Calculated properties

Formula & Symmetry & Case & Theory & Result \\
\hline
Cu5ZnO8 & F-43m & neutral O interstitial, 28-atom cell & PBEsol+DMFT & largest local d moment surviving at long times in the paramagnet 1.471 μ_B; largest instantaneous d-shell magnetic moment 1.640 μ_B \\
KRuO3 & R-3m & - & PBEsol+DMFT & largest local d moment surviving at long times in the paramagnet 0.276 μ_B; largest instantaneous d-shell magnetic moment 1.617 μ_B; m*/m_band 1.258 \\
Mg2Ni3As & R-3m & Cu_Ni center, 1 out of 12 & PBEsol+DMFT & largest local d moment surviving at long times in the paramagnet 0.059 μ_B; largest instantaneous d-shell magnetic moment 0.938 μ_B \\
BaFe2Se4 & I4/m & (100) surface, 3.8-Å-thick slab & PBEsol+DMFT & largest local d moment surviving at long times in the paramagnet 2.541 μ_B; largest instantaneous d-shell magnetic moment 2.806 μ_B \\
Ba3Fe2ZnO9 & P-3m1 & - & PBEsol+DMFT & largest local d moment surviving at long times in the paramagnet 2.990 μ_B; largest instantaneous d-shell magnetic moment 3.249 μ_B \\
MnCu4ZnAl2 & P4/mmm & Cd_Al center (next to 8 Cu and 4 Mn), 1 out of 8 & PBEsol+DMFT & largest local d moment surviving at long times in the paramagnet 3.177 μ_B; largest instantaneous d-shell magnetic moment 3.379 μ_B \\
Co4Pt4Ni & I4/mmm & - & PBEsol+DMFT & largest local d moment surviving at long times in the paramagnet 1.136 μ_B; largest instantaneous d-shell magnetic moment 1.744 μ_B; m*/m_band 2.468 \\
VS & P-6m2 & - & PBEsol+DMFT & largest local d moment surviving at long times in the paramagnet 0.259 μ_B; largest instantaneous d-shell magnetic moment 1.879 μ_B; m*/m_band 1.308 \\
GeTiTe3 & R-3 & two-dimensional (2D) nanosheet, 1L & PBEsol+DMFT & largest local d moment surviving at long times in the paramagnet 0.553 μ_B; largest instantaneous d-shell magnetic moment 1.603 μ_B; m*/m_band 1.593 \\
CoRuP2 & P21/m & (001) surface, 11.5-Å-thick slab & PBEsol+DMFT & largest local d moment surviving at long times in the paramagnet 0.122 μ_B; largest instantaneous d-shell magnetic moment 1.462 μ_B; m*/m_band 1.181 \\
RuCu3Al8 & Pm-3m & - & PBEsol+DMFT & largest local d moment surviving at long times in the paramagnet 0.109 μ_B; largest instantaneous d-shell magnetic moment 1.343 μ_B \\
NiZnAs & P4/nmm & - & PBEsol+DMFT & largest local d moment surviving at long times in the paramagnet 0.055 μ_B; largest instantaneous d-shell magnetic moment 0.949 μ_B \\
γ-MoC & - & B_C center, 1 out of 18 & PBEsol+DMFT & largest local d moment surviving at long times in the paramagnet 0.088 μ_B; largest instantaneous d-shell magnetic moment 1.711 μ_B \\
MnFePdNi & P3m1 & (11-20) surface, 3.8-Å-thick slab & PBEsol+DMFT & largest local d moment surviving at long times in the paramagnet 3.987 μ_B; largest instantaneous d-shell magnetic moment 4.065 μ_B \\
CoNi & - & (001)-oriented slab, approximately 8 Å in thickness, {10-11}-oriented with respect to the parent hexagonal axes & PBEsol+DMFT & largest local d moment surviving at long times in the paramagnet 1.367 μ_B; largest instantaneous d-shell magnetic moment 1.781 μ_B; m*/m_band 3.058 \\
FeAl3 & P42/mnm & (001) surface, 6.3-Å-thick slab & PBEsol+DMFT & largest local d moment surviving at long times in the paramagnet 0.347 μ_B; largest instantaneous d-shell magnetic moment 1.668 μ_B \\
FeSi-type RuSi & P213 & - & PBEsol+DMFT & largest local d moment surviving at long times in the paramagnet 0.043 μ_B; largest instantaneous d-shell magnetic moment 1.423 μ_B \\
Hf4Nb2C3N3 & P2/m & neutral Hf vacancy (site 2 of 2), 24-atom cell & PBEsol+DMFT & largest local d moment surviving at long times in the paramagnet 0.069 μ_B; largest instantaneous d-shell magnetic moment 1.637 μ_B \\
Co2PtAl3 & - & (110)-oriented slab, thickness: approx. 8 Å, indexing: ordered cell, substitution: Ru for outermost Al & PBEsol+DMFT & largest local d moment surviving at long times in the paramagnet 0.954 μ_B; largest instantaneous d-shell magnetic moment 1.693 μ_B; m*/m_band 2.006 \\
TiV3O6 & R3m & - & PBEsol+DMFT & largest local d moment surviving at long times in the paramagnet 0.540 μ_B; largest instantaneous d-shell magnetic moment 1.674 μ_B \\
B2 NiMn & Pm-3m & - & PBEsol+DMFT & largest local d moment surviving at long times in the paramagnet 3.637 μ_B; largest instantaneous d-shell magnetic moment 3.769 μ_B \\
PdPtCo2Ge2 & P4mm & Co_Pd× center, 24 atoms/cell & PBEsol+DMFT & largest local d moment surviving at long times in the paramagnet 0.705 μ_B; largest instantaneous d-shell magnetic moment 1.521 μ_B \\
HfCrPt6 & P4/mmm & Y_Hf center, 1 out of 4 & PBEsol+DMFT & largest local d moment surviving at long times in the paramagnet 3.758 μ_B; largest instantaneous d-shell magnetic moment 3.948 μ_B \\
MgFe4Rh5 & P4/mmm & - & PBEsol+DMFT & largest local d moment surviving at long times in the paramagnet 2.837 μ_B; largest instantaneous d-shell magnetic moment 2.999 μ_B \\